At the DFT (LDA) level, tetragonal Ni5PdPtRu (P4/mmm) shows a density of states N(E) averaged over approximately EF ± 0.2 eV of 1.486 states/eV per atom.

At the DFT (r2SCAN) level, Au2CoSn (F-43m) shows a density of states N(E) averaged over approximately EF ± 0.2 eV of 0.292 states/eV per atom, an average Fermi velocity of 8.291 10⁵ m/s, a spin polarization P close to the Fermi level of -21.61 % and a largest atomic spin magnetic moment of 1.941 μB.

According to TM, Cd2InVAs4 (I-4) (+0.75% biaxial strain in the (001) plane) has a density of states N(E) averaged over approximately EF ± 0.2 eV of 0.119 states/eV per atom.

According to vdW-DF-C09, monoclinic MnAu2F6 (C2/m) has a density of states N(E) averaged over approximately EF ± 0.2 eV of 0.123 states/eV per atom, a spin polarization P close to the Fermi level of 46.80 % and a largest atomic spin magnetic moment of 2.860 μB.